First-principles data

a bilayer of α-In2Se3 (fourfold side up) on α-In2Se3 (fourfold side down) midway between AbBcA BaCcB and AbBcA CbAaC stacking, under a vertical pressure of 2 GPa, sites lettered from the bottom, anions in capitals | LDA (remark: not checked against measurements; a layer's own planes slip at some shifts, so it may keep its form only by symmetry) | energy (enthalpy) relative to AbBcA BaCcB stacking 48.62 meV per unit cell | interlayer spacing between the facing atomic planes 2.680 Å